DFT results

Compound & Symmetry & System & Functional & a-axis length [Å] & Unit-cell parameter b [Å] & c [Å] & ρ [g/cm3] & Average nearest-neighbour interatomic distance [Å] & Minimum first-shell coordination distance d$_{min}$ of Nb [Å] \\
\hline
NbWMo$_2$S$_8$ & No. 25 & -1% uniaxial strain along [010] & rev-vdW-DF2 & 3.213 & 12.05 & 5.566 & 5.587 & 2.418 & 2.442 \\